Simulation summary

InP in F-43m, Si_P at the P core of the 30° Shockley partial dislocation, Burgers vector 1/6⟨112⟩, line along ⟨110⟩, glide plane (111), core structure: glide set, with its core atoms paired along the line, one defect per 16.7 Å of line; HSE06 on r²SCAN geometries (remark: the same calculation in r2SCAN missed its lab check in Si; includes the potential of a charged line, which depends on the cell); binding energy to the dislocation (positive if they attract, charge -1) 0.73 eV
GaAs in F-43m, boron on the gallium sublattice at the Ga-core Lomer dislocation, Burgers vector 1/2⟨110⟩, line along ⟨110⟩, glide plane (001), core structure: 5/7 ring, one defect per 16.0 Å of line; r²SCAN (remark: this method missed its lab check in Si; the crystal between the cell's cores is strongly sheared); binding energy to the dislocation (positive if they attract, Fermi level 0.24 eV above the valence band) 1.09 eV; binding energy to the dislocation (positive if they attract, Fermi level 0.37 eV above the valence band) 1.09 eV
Rh in Fm-3m, He interstitial at the 1/2⟨110⟩ edge dislocation, b = 1/2⟨110⟩, ξ ∥ ⟨112⟩, (111) glide plane, defect repeated periodically every 9.3 Å along the line; PBEsol (remark: the same calculation in r2SCAN missed its lab check in other metals); binding energy to the dislocation (positive if they attract) 1.73 eV
Ta in Im-3m, substitutional Mg on the Ta site at the 1/2⟨111⟩ 71° mixed dislocation, b = 1/2⟨111⟩, ξ ∥ ⟨111⟩, (110) glide plane, defect repeated periodically every 8.5 Å along the line; PBEsol (remark: the same calculation in r2SCAN missed its lab check); binding energy to the dislocation (positive if they attract) 0.26 eV